First-principles data

Q: What does DFT-LDA give for a free-standing 2D crystal of GeI₂La₂?
A: The ionization potential is 5.13 eV.

Task: estimate the hybrid DFT (HSE06) result for a V_Nb⁰ center (6-fold site) in a sheet of CNb₂SSe (relative to the pure elements, supercell of 35 atoms) (remark: doubtful: it includes the strain energy of another functional's geometry).
Answer: formation energy 6.49 eV

Task: estimate the DFT-LDA result for a Sb_Si center (site 4 of 6) in CGe₇Si₈ (Pmm2) (site fraction 1/16) (remark: doubtful: it includes the strain energy of another functional's geometry).
Answer: substitution energy 0.85 eV

Task: estimate the PBEsol+DMFT result for CrFe₂Rh (I4/mmm).
Answer: calculated band gap 0.00 eV